compound; system; method; result
post-reaction complex for the gas-phase ligand metathesis WH3(O)F + SiH4 → WH4(O) + SiH3F; spin-zero state; ωB97X-V; "r_W–F (bond cleaved in the reaction) 3.91 Å; W-F MBO (bond broken on reaction) 0.00; r_Si–H (bond cleaved in the reaction) 1.89 Å; Si-H MBO (bond broken on reaction) 0.31; d(W–H) for the bond formed by the reaction 1.77 Å; Mayer bond order of the W–H bond formed in the reaction 0.62"
product complex for the gas-phase protonolysis reaction WOCl3F + HCl → WOCl4 + HF; spin-zero state; ωB97X-D3(BJ); "r_W–F (bond cleaved in the reaction) 2.58 Å; W-F MBO (bond broken on reaction) 0.17; r_H–Cl (bond cleaved in the reaction) 2.53 Å; H-Cl MBO (bond broken on reaction) 0.03; d(W–Cl) for the bond formed by the reaction 2.33 Å; Mayer bond order of the W–Cl bond formed in the reaction 0.99"
ligand-exchange intermediate for WH3F3(g) + AlH3(g) → WH4F2(g) + AlH2F(g); spin singlet, original and newly formed bonds coexisting; ωB97X-D3(BJ); "r_W–F (bond cleaved in the reaction) 2.16 Å; W-F MBO (bond broken on reaction) 0.30; r_Al–H (bond cleaved in the reaction) 1.75 Å; Al-H MBO (bond broken on reaction) 0.47; d(W–H) for the bond formed by the reaction 1.93 Å; Mayer bond order of the W–H bond formed in the reaction 0.39"